Simulation summary

Mg6SSe5 (C2/m, monoclinic) / AM05 (remark: doubtful) / electron effective mass m* 0.29 mₑ
Mg4IrNiIn2 (P-6m2, hexagonal) / PBEsol+DMFT / maximum dynamically screened moment of a d shell in the paramagnetic state 0.043 μB / highest instantaneous on-site magnetic moment of the d electrons 0.905 μB